Calculated properties

| formula | symmetry | functional | result |
|---|---|---|---|
| La4GeSiN | Cmcm | DFT-r2SCAN | EFG V_zz (N) 3.68 ×10²¹ V/m²; asymmetry parameter of the electric field gradient at N 0.02; N quadrupolar coupling magnitude 1.82 MHz; highest zero-field quadrupole resonance frequency of the N nuclei 1.37 MHz |
| tetragonal Mg₃Rh₅P₂ | P4/mbm | DFT-r2SCAN | EFG V_zz (P) -2.65 ×10²¹ V/m²; asymmetry parameter of the electric field gradient at P 0.57 |
| hexagonal Zr₂Mn₃Ru | P6₃/mmc | DFT-r2SCAN | EFG V_zz (Zr) -2.47 ×10²¹ V/m²; asymmetry parameter of the electric field gradient at Zr 0.17; Zr quadrupolar coupling magnitude 10.5 MHz; highest zero-field quadrupole resonance frequency of the Zr nuclei 3.14 MHz; EFG V_zz (Mn) 2.34 ×10²¹ V/m²; asymmetry parameter of the electric field gradient at Mn 0.56 |
| hexagonal Sr₂Mg₆Ge₃ | P6̄2m | DFT-r2SCAN | EFG V_zz (Sr) -1.14 ×10²¹ V/m²; asymmetry parameter of the electric field gradient at Sr 0.00; Sr quadrupolar coupling magnitude 8.42 MHz; highest zero-field quadrupole resonance frequency of the Sr nuclei 1.40 MHz; EFG V_zz (Ge) -4.38 ×10²¹ V/m²; asymmetry parameter of the electric field gradient at Ge 0.72 |
| triclinic C₂₄H₁₆Cd₂N₁₄O₆ | P1̄ | r2SCAN+rVV10 | EFG V_zz (Cd) 4.33 ×10²¹ V/m²; asymmetry parameter of the electric field gradient at Cd 0.76 |
| tetragonal FrLiZnS₂ | I4̄m2 | DFT-r2SCAN | EFG V_zz (Fr) -12.8 ×10²¹ V/m²; asymmetry parameter of the electric field gradient at Fr 0.00; EFG V_zz (Li) -0.011 ×10²¹ V/m²; asymmetry parameter of the electric field gradient at Li 0.00; Li quadrupolar coupling magnitude 0.010 MHz; highest zero-field quadrupole resonance frequency of the Li nuclei 0.005 MHz |
| trigonal CrVWO₆ | P3̄1c | r2SCAN+U | EFG V_zz (Cr) -0.47 ×10²¹ V/m²; asymmetry parameter of the electric field gradient at Cr 0.00; Cr quadrupolar coupling magnitude 1.70 MHz; highest zero-field quadrupole resonance frequency of the Cr nuclei 0.850 MHz; EFG V_zz (V) 7.63 ×10²¹ V/m²; asymmetry parameter of the electric field gradient at V 0.00 |
| orthorhombic ordered Cs₀.₂Rb₀.₈H | Immm | r2SCAN+rVV10 | EFG V_zz (Cs) 4.51 ×10²¹ V/m²; asymmetry parameter of the electric field gradient at Cs 0.36; Cs quadrupolar coupling magnitude 0.374 MHz; highest zero-field quadrupole resonance frequency of the Cs nuclei 0.079 MHz |